MoOI₂ on the Mo/Si-terminated (110) surface of tetragonal MoSi₂
functional: detailed balance with unit sticking on optB88-vdW//rev-vdW-DF2
remark: the same calculation in rev-vdW-DF2 missed its lab check on binding energies
log10 of the rate constant for desorption in s⁻¹ at 200 °C: -35.2
log10 of the rate constant for desorption in s⁻¹ at 300 °C: -25.7
log10 of the rate constant for desorption in s⁻¹ at 400 °C: -19.0

Al(CH₃)₂Br adsorbed on the ZrAl₃(110) surface, D0₂₃ structure, Al-terminated
functional: detailed balance with unit sticking on r2SCAN+rVV10//rev-vdW-DF2
remark: the same calculation in rev-vdW-DF2 missed its lab check on binding energies; some starts fell apart, so it may be short-lived
log10 of the rate constant for desorption in s⁻¹ at 200 °C: 0.7
log10 of the rate constant for desorption in s⁻¹ at 300 °C: 3.6
log10 of the rate constant for desorption in s⁻¹ at 400 °C: 5.7